Calculated properties

According to optB88-vdW//rev-vdW-DF2, SiH2I adsorbed on Si-terminated tetragonal MoSi2(112) precovered with 16.9 Si per nm² (1.24 nm² cell) (remark: the same calculation in rev-vdW-DF2 missed its lab check on clean surfaces; the surface itself rearranges; the layer rearranges into a lower form than its reference; the layer has a lower arrangement that the search missed) has a formation energy relative to SiH4(g), HI(g) and H2(g) of -1.88 eV and a coverage-induced change in adsorption energy from the clean surface (positive if weaker) of -0.10 eV.
According to r2SCAN+rVV10, an inhibitor layer of benzenethiol (bound by PhSH → C6H5S* + ½ H2) on pristine TiN(100) (0.6 molecules per nm² in a 1.78 nm² surface cell) has an average S-Ti distance in the surface bonds of 2.74 Å, a mean Bader charge of the largest adsorbed fragment of a molecule of -0.70 e and a change in cell dipole moment relative to the uninhibited surface, positive with the positive end outward of -0.35 e Å.
At the r2SCAN+rVV10//rev-vdW-DF2 level, O2 adsorbed on Cu(111) (remark: the same calculation in rev-vdW-DF2 missed its lab check) shows a ΔE_ads (negative for stable adsorption) of -1.16 eV and a formation energy ΔE_f with respect to gaseous H2O and H2 of 3.81 eV.
At the B2GP-PLYP-D3(BJ)//ωB97X-D3(BJ) level, the gas-phase dissociative ionization e⁻ + Si(tBu)Cl2 → SiCl2⁺ + tBu + 2 e⁻ (remark: not checked against measurements) shows an E_th (thermochemical, 0 K) of 11.24 eV.
According to r2SCAN on r2SCAN+rVV10 geometries, a freestanding (010)-oriented HfO2 thin film 6 cation layers thick, cut from the ferroelectric orthorhombic Pca2_1 phase (polar c axis, 2 O adsorbed as peroxide per 26 Å² cell on each surface) (remark: not checked against measurements) has a surface formation energy (mean of both faces, relative to the crystal and free O2 at 0 K) of 2.24 J m⁻², a relative energy (references: bulk monoclinic P21/c and free O2, 0 K) of 675.3 meV per cation, an E(parent bulk) − E(monoclinic P21/c bulk) of 61.7 meV per cation, an oxygen adsorption energy E_ads per adatom in the peroxo configuration, with respect to the clean film and O2 (exothermic if negative) of 0.132 eV and a vacuum-level difference ΔE_vac between the two sides (absolute value) of 1.31 eV.
At the HSE06-D3(BJ)//r2SCAN+rVV10 level, the reaction GaCH3(g) → GaCH3* (adsorption of a growth species) on H-covered AlN(0001)-2×2 with N adatoms (1.00 nm² cell) (remark: not checked against measurements; includes a rearrangement of the surface; other bonds change too) shows a ΔE_ads (negative when energetically favorable) of -2.09 eV.
At the B2GP-PLYP-D3(BJ)//ωB97X-D3(BJ) level, the polar dissociation of an isolated IrI4 molecule to IrI3⁺ and I⁻ by electron impact (remark: not checked against measurements; a ground state's spin is unsure) shows an E_th (thermochemical, 0 K) of 7.16 eV.
According to DD-r2SCAN, a missing oxygen atom adjacent to an aluminum dopant on a zirconium site in baddeleyite (zirconia) (ground-state structure at each charge state q) (remark: a doubtful electronic state; its two charges lie on unlike sites or axes; not checked against measurements) has a charge-state transition level (0/-) referenced to the VBM of 5.02 eV, a pressure dependence of the (0/-1) level above E_V, d(E_T − E_V)/dP of -6 meV/GPa and a pressure coefficient of the depth of the (0/-1) charge transition level below the conduction band edge of 8 meV/GPa.
At the PBEsol ΔSCF on HSE06 geometries level, a Hf atom (bonded to 7 O at 1.96 to 2.67 Å; 6.9 Å into the amorphous HfO2 from the interface) in a stack of HfO2 film on the Si(001) substrate (remark: atoms' shifts narrowly missed their lab check; one small model of the interface; the frozen core made Hf's shifts 21% too large in test molecules) shows a ΔBE(Hf 4f) vs. the amorphous HfO2 interior mean of -0.30 eV, an initial-state ΔBE(Hf 4f) vs. mean line in the a-HfO2 interior of -0.30 eV and a screening contribution to the Hf 4f binding energy shift relative to the average in the amorphous HfO2 interior of 0.00 eV.
According to LAK on r2SCAN geometries, an O atom (bonded to 3 In and 1 Zn; 2.37 Å from the defect) at an O vacancy holding one H (charge +1; as H on metal; the missing O was bonded to 3 In and 1 Ga; nearest metals Ga at 1.9 Å, In at 2.3 Å, In at 2.4 Å, In at 2.5 Å and In at 3.0 Å) in InGaZnO4 (amorphous, low density, 5.53 g/cm³) (remark: such values missed their lab check; a learned potential made the glass) has a ¹⁷O QCC (C_Q) of -1.53 MHz.
At the ωB97M-V/SMD//B3LYP-D4 with no outer waters level, Cu(C2H4NO2)(H2O)3⁺ (aq) (square pyramidal, doublet, ligand bound by 1 O on N and 1 carbonyl O, protonated at amide N; ligand, in any protonation state: acetohydroxamate) shows an IAO charge on Cu of 1.43 e, an intrinsic atomic orbital charge on the acetohydroxamate ligand of -0.66 e, an average IAO charge per water ligand of 0.08 e, a most positive H atomic charge (IAO) of 0.443 e and a spin population at the Cu center of 0.74.
At the ωB97M-V/SMD//B3LYP-D4 with no outer waters level, the aqueous [Zr(C3H6NO2)(OH)3(H2O)] complex (distorted octahedral, singlet, ligand bound by 1 amine N and 1 carboxyl O; ligand, in any protonation state: L-alaninate) shows an ε_HOMO of -10.199 eV, an energy of the lowest unoccupied molecular orbital (which may be diffuse) of 0.626 eV, an implicit solvation energy of -170.9 kJ/mol and a dipole moment of 12.47 D.
According to B2GP-PLYP-D3(BJ)//ωB97X-D3(BJ), the gas-phase negative-ion formation process CrI + e⁻ → I + Cr⁻ (remark: not checked against measurements; includes a large, rough spin-orbit shift) has an E_th (thermochemical, 0 K) of 2.25 eV.
According to rev-vdW-DF2, the reaction NiI* → Ni* + I* on Ni-terminated δ-Ni2Si(100) (axes b < a < c) (remark: this method puts whole depositions too far uphill) has a reaction energy for separately adsorbed reactants and products of 0.21 eV.
According to HISS, the O-site N dopant in amorphous InGaZnO (In/Ga/Zn = 3/2/1) (site-averaged value) (remark: a learned potential made the glass; not checked against measurements, and a related check on crystals missed; a single hole may be bound too weakly) has a defect correlation energy U_eff of 0.30 eV.
According to B2GP-PLYP-D3(BJ)//ωB97X-D3(BJ), the gas-phase dissociation MgH(NMe2) → Mg(NMe2) + H (remark: not checked against measurements) has a bond dissociation energy at 0 K of 2.85 eV.